Simulation summary

crystal	space group	case	theory	remark	result
HfF4 adsorbed on Si-terminated HfSi(210) (axes b < c < a)	-	-	detailed balance with unit sticking on optB88-vdW//rev-vdW-DF2	the same calculation in rev-vdW-DF2 missed its lab check on binding energies	log₁₀ of the desorption rate coefficient in s⁻¹ at 200 °C -6.9; log₁₀ of the desorption rate coefficient in s⁻¹ at 300 °C -2.7; log₁₀ of the desorption rate coefficient in s⁻¹ at 400 °C 0.2
NiAl	Pm-3m	Ir migration by the vacancy mechanism, on Ni's site, paired with a vacancy of Ni	r²SCAN	-	Bader charge on Ir in the most stable configuration -3.86 e; magnetic moment of Ir in the lowest-energy state 0 μ_B; ΔV_rel (ground state) 1.8 Å^3; d_min(Ir-Al) in the lowest-energy configuration 2.52 Å; d_min(Ir-Ni) in the lowest-energy configuration 2.83 Å
alpha-Al₂O₃	#167	C_{Al}–Cl_{O}, charge +1, spin 1/2, about C1 symmetry, nucleus: Al with 6 O at 1.85 to 2.17 Å, 2.8 Å from the atom with the most spin	DD-PBE0 on HSE06 geometries	the isotropic part lacks core polarization	isotropic component of the aluminum-27 hyperfine interaction 11.1 MHz; ²⁷Al dipolar hyperfine coupling b (A∥ = a_iso + 2b) 1.20 MHz
aqueous reaction of H₃PO₄ with TaO(OH)₂-NHTaO(OH)₂ (a model cluster for the oxidised surface of tantalum nitride) that breaks the Ta–N bond	-	pathway with the entering group first bound to the metal, at 1 M etchant with 3 more explicit waters	LC-ωPBE-D3(BJ)/SMD//B3LYP-D4	this method missed its lab check; no saddle was found, so a constrained structure stands in for it; includes the metal's uptake of water; the metal may hold too few waters; forms with a further bridge, which can be much lower, were left out	Gibbs free energy change from the isolated reactants to transition state 3 (tantalum–nitrogen bond scission) at 25 °C -116.8 kJ mol⁻¹
ferroelectric LiTaO₃	#161	Pdᵢ defect	DD-RSH-CAM	a lower state may be missing; less sure for a partly filled d or f shell; the guest may have taken a host atom's site; this method missed its lab check	trap level Et − Ev (4+/2+) 2.69 eV; trap depth Ec − Et (4+/2+) 3.85 eV; trap level Et − Ev (2+/+) 4.20 eV; trap depth Ec − Et (2+/+) 2.34 eV; trap level Et − Ev (+/0) 4.91 eV; trap depth Ec − Et (+/0) 1.63 eV
gaseous SiF4(NHMe2)	-	name: (dimethylamine)tetrafluorosilicon	CCSD(T)//ωB97X-D3(BJ)	not checked against measurements; the ion is at best metastable	VDE (fragmented anion, loosely held together) 2.57 eV
F-43m InSb host with bismuth incorporated at 3.12% of the antimony lattice positions (4.5×10²⁰ cm⁻³)	-	periodic dopant array, charge state q = 0, cell fixed to the undoped r2SCAN+rVV10 lattice, no SOC	LAK on r²SCAN geometries	not checked against measurements	change in VBM energy due to doping, with the host atom cores as reference 0.018 eV; retained spectral weight at the valence band maximum (VBM) 100 %; Bi character of the VBM 2.7 %; CBM energy of the doped crystal relative to the pristine CBM, after alignment at the host cores -0.031 eV; Bloch spectral weight of the CB edge 99 %; Bi contribution to the conduction band minimum 1.7 %
(CH3)2NNH2 adsorbed on Rh(111) precovered with 1.3 hfac per nm²	-	1.57 nm² cell, hfac: hexafluoroacetylacetonate	RPBE//rev-vdW-DF2	the same calculation in rev-vdW-DF2 missed its lab check on clean surfaces; the clean surface's cell may differ in width	shift in adsorption energy vs. the clean surface (positive if weaker) -0.47 eV
MFM capacitor at 0 V (ferroelectric: tetragonal P4mm KNbO₃ (001), both electrodes: Ir (001))	-	16 cation planes, NbO₂-terminated bottom and KO-terminated top, fcc Ir electrodes strained to the film, abrupt single-domain model, P up after spontaneous switching from P down, planes numbered from the bottom interface	r²SCAN+rVV10	not checked against measurements	layer-resolved out-of-plane cation–anion polar shift (cation layer 13) 0.15 Å; layer-resolved out-of-plane cation–anion polar shift (cation layer 14) 0.07 Å; layer-resolved out-of-plane cation–anion polar shift (cation layer 15) 0.18 Å; layer-resolved out-of-plane cation–anion polar shift (cation layer 16) -0.25 Å
hafnium oxide HfO₂	#29	C_{O}–F_{O}, charge +2, spin 1/2, on the O site with 3 Hf at a mean 2.10 Å and the O site with 3 Hf at a mean 2.10 Å, about C1 symmetry, nucleus: O with 1 C at 1.43 Å and 2 Hf at 2.06 to 2.19 Å, 1.43 Å from the atom with the most spin	HSE	the electron may be partly the host's own	isotropic ¹⁷O HFCC -17.1 MHz; ¹⁷O anisotropic HFCC A_aniso (A∥ = A_iso + 2A_aniso) -23.1 MHz; e²qQ/h for ¹⁷O -6.88 MHz; EFG asymmetry parameter η 0.52; Voronoi atomic spin population ρ 0.131 electrons; s-projected spin magnetization within the atom's PAW sphere 0.003 electrons
4H-SiC	-	B_{C}–Be_{Si}, lowest-energy configuration for each charge state	HSE	not checked against measurements	algebraically smallest eigenvalue of Pij, the elastic dipole tensor, in the -2 charge state with EF at the valence-band edge (positive if the crystal expands) 0.0 eV; middle principal elastic dipole moment at charge -2, Fermi level at VBM (sign convention: positive expands the crystal) 4.9 eV; highest principal component of the elastic dipole tensor, P_max (charge state -2, Fermi level at the valence band maximum, positive for expansion of the host) 13.0 eV
amorphous Ga-Zn oxide (Ga:Zn = 1:2)	-	O atom (bonded to 1 Ga and 3 Zn; 3.39 Å from the defect) at an O vacancy with one H 2.8 Å away (charge -1; as H on metal; the missing O was bonded to 3 Ga; the metals nearest to the vacant site are Ga at 1.5 Å, Ga at 1.6 Å, Ga at 2.5 Å, Zn at 3.3 Å and Zn at 3.7 Å)	r²SCAN	not checked against measurements; a learned potential made the glass; metals trap two of the electrons, and in HSE06 such forms are almost never as stable as charge +1; without the cell's charged background, about 0.2 eV higher per unit of positive charge; with the core hole its sign may differ	O 1s binding energy shift in the initial-state approximation, relative to the O mean in the pristine film 0.40 eV; O 1s binding energy shift without final-state effects, relative to the same atom in the absence of the defect 0.21 eV